Calculated properties

Q: What does r²SCAN+rVV10 give for a surface O atom (bonded to 2 Al, and to C of the adsorbate; 0.1 Å above the adsorbate-free surface's top heavy atom) beside intact adsorbed hexafluorobutadiene on bare α-Al2O3(0001) (coverage 0.73 per nm²)?
A: The shortest O–Al bond length is 1.88 angstrom, the largest bond length d(O–Al) is 1.98 angstrom and the d(O–C_ads) is 1.41 angstrom.